When 3C-SiC [F-43m] is calculated with rev-vdW-DF2, the bulk modulus B is 214 GPa. In the lab, it shows a bulk modulus of 224 GPa (β (cubic)). When orthorhombic CaGeO3 perovskite is calculated with r²SCAN, the bulk modulus B is 198 GPa. Experiment gives it a bulk modulus of 194 GPa (GdFeO3-type perovskite, isothermal, from high-pressure compression).